Simulation summary

Q: What does r2SCAN give for rhombohedral CaTh2Sc (R-3m, No. 166)?
A: The energy of formation is 0.14 eV per atom.

Q: What does r2SCAN give for tetragonal TiMoSi2 (P4/nmm, No. 129)?
A: The energy of formation is -0.44 eV per atom.

Q: What does r2SCAN give for hexagonal TiMnAs (P-62m, No. 189)?
A: The energy of formation is -0.73 eV per atom.

Task: estimate the r2SCAN result for orthorhombic BaCuTaTe4 (I222, No. 23).
Answer: energy of formation -0.78 eV per atom

Task: estimate the r2SCAN+U result for Nd2CoMnO6 (C2/m).
Answer: energy of formation -2.79 eV per atom

Task: estimate the r2SCAN+U+rVV10 result for monoclinic Ta2VO7 (P2_1, No. 4).
Answer: energy of formation -2.93 eV per atom

Task: estimate the r2SCAN+U result for Sr2CuSbO6 (I4/m).
Answer: energy of formation -2.10 eV per atom

Q: What does r2SCAN give for rhombohedral Mn6TeO12 (R-3, No. 148)?
A: The energy of formation is -1.83 eV per atom.

Q: What does r2SCAN give for tetragonal Cu3AsS4?
A: The energy of formation is -0.28 eV per atom.
Experimentally, Cu3AsS4 (phase not stated) has a formation enthalpy of -172.2 kJ/mol (298 K, EMF).

Q: What does r2SCAN give for CuSc3O5 (P21/m)?
A: The energy of formation is -3.21 eV per atom.

Q: What does PBEsol give for hexagonal MnCo3 (P6_3/mmc, No. 194)?
A: The energy of formation is 0.03 eV per atom.

Task: estimate the HSE06+D3 result for orthorhombic N3Cl (chlorine azide) (Pbcm, No. 57).
Answer: energy of formation 0.77 eV per atom